| compound | symmetry | method | product of resistivity and electron mean free path along the least favourable axis [×10⁻¹⁶ Ω m²] | degree of transport spin polarisation [%] |
|---|---|---|---|---|
| tetragonal Sc<sub>5</sub>Mg<sub>4</sub>Al | P4/mmm | r2SCAN meta-GGA | 23.9 | 3 |